Computed values

Formula, Space group, Case, Method, Average transverse strain [%]
ordered Sn1.5Ge0.5C, "I-4m2, no. 119", -1% uniaxial strain along [110], DFT-PBEsol, 0.346